r²SCAN gives the (110) surface of RhAuCu2 in P4/mmm (7.8 Å film) a D(E) averaged from about 0.2 eV below to about 0.2 eV above E_F of 1.151 states/eV per atom.
SCAN+rVV10 predicts that FrRhF6 in R-3 has a maximum spin magnetic moment on a single atom of 1.238 Bohr magnetons.